r²SCAN run on corundum-type In₂O₃ [R-3c], (0001) slab, thickness t = 7.4 Å finished: conduction band minimum below the vacuum level = 4.6 eV; vs observed: In2O3 (Ia-3): electron affinity = 4.5 eV
HSE06 run on trigonal AlGaInAs₃ [P3m1], (11-20) slab, thickness t = 6.2 Å finished: conduction band minimum below the vacuum level = 4.5 eV